When an isolated sheet of InGa3Te2Se2 (Cm) (1L nanosheet) is calculated with r2SCAN+D3(BJ), the cleavage energy is 0.25 J m-2. When an isolated sheet of MoTlOCl4 (C2) (2 ML) is calculated with MS-PBEl, the magnetic moment per atom is 0.14 μB per atom. When a neutral oxygen interstitial (O_i) in calcite-type NiCO3 (40-atom supercell) is calculated with DFT-HSE06 (remark: not the ground state), the theoretical widest band gap in the vicinity of the Fermi level is 4.332 eV, the theoretical electronic gap between occupied and empty levels is 4.332 eV, the net spin magnetisation per cell is 16 μB and the maximum atom-resolved spin moment is 1.758 μB. We ran DFT (LDA) on a neutral germanium interstitial (Ge_i) in LaCoIrGe2 (I-4m2) (25-atom supercell) and found that its DOS within ~0.4 eV of E_F is 0.605 states/eV per atom. When Ir4BiSb3Se4 (R3) is calculated with PET-MAD-S 1.6 (machine-learned potential), the modulus of rigidity (Hill average) is 73.89 GPa, the aggregate Young's modulus Y (VRH) is 183.5 GPa, the Γ-point frequency of the computational cell's topmost phonon branch is 224.5 cm^-1, the energy of mixing ΔE_mix (reference states: IrBiSe and IrSbSe, both in space group P213) is 1.561 meV per atom, the ν_H is 0.242 and the longitudinal sound speed in the polycrystalline material is 4.412 km s⁻¹. We ran DFT-r2SCAN on ZrIrNiAl(110) surface (F-43m) (thickness t = 4.4 Å) and found that its E_vac − E_F is 3.78 eV. We ran DFT-PBEsol on a neutral C interstitial in Zr4InTe8 (R-3m) (26-atom cell, from the pure elements) and found that its formation enthalpy is 1.80 eV. We ran vdW-DF-cx on magnesium at the indium position (Mg_In) (site 1 of 2) in Ca2In3 (Fdd2) (sublattice concentration 1/18) (remark: doubtful: it includes the strain energy of another functional's geometry) and found that its substitutional energy is 0.64 eV. We ran GW (G₀W₀@r2SCAN) on a neutral oxygen vacancy (V_O) in AgNCO (P2_1/m) (32-atom supercell) and found that its theoretical widest band gap in the vicinity of the Fermi level is 3.991 eV and its theoretical electronic gap between occupied and empty levels is 3.991 eV. We ran r2SCAN+D3(BJ)-ATM on the neutral oxygen interstitial (O_i) in La3Cu4P4 (Immm) (33-atom supercell) and found that its DOS within ~0.4 eV of E_F is 0.315 states/eV per atom. We ran DFT-r2SCAN on sodium at the titanium position (Na_Ti) (7-fold site) in Ti5Se4 (I4/m) (20% Na doping) and found that its DOS within ~0.4 eV of E_F is 0.763 states/eV per atom. We ran MACE-MPA-0 (machine-learned potential) on a neutral molybdenum vacancy (V_Mo) (next to 3 S and 3 Se) in Ti2Mo2S5Se3 (P3m1) (36-atom cell, chemical potentials of the pure elements) (remark: doubtful: it includes the strain energy of another functional's geometry) and found that its formation enthalpy is 4.35 eV.